Simulation summary

| compound | system | functional | remark | Gibbs energy of the reactant complex relative to the separated reactants (25 °C) [kJ/mol] | Gibbs energy of the first transition state relative to the separated reactants (Ge-F forms, 25 °C) [kJ/mol] | Gibbs energy of the intermediate relative to the separated reactants (adduct, 25 °C) [kJ/mol] | Gibbs energy of the second transition state relative to the separated reactants (Ge-S breaks, 25 °C) [kJ/mol] | Gibbs energy of the product complex relative to the separated reactants (25 °C) [kJ/mol] |
|---|---|---|---|---|---|---|---|---|
| aqueous cleavage of the Ge-S bond of Ge(OH)3-SGeH3 (a cluster model of sulfur-passivated germanium) by F⁻ | 3 further explicit waters, etchant at 1 mol/L, associative path | PBE0-D3(BJ)/SMD//B3LYP-D4 | this method missed its lab check | 14.9 | 41.0 | 22.8 | 44.5 | 33.5 |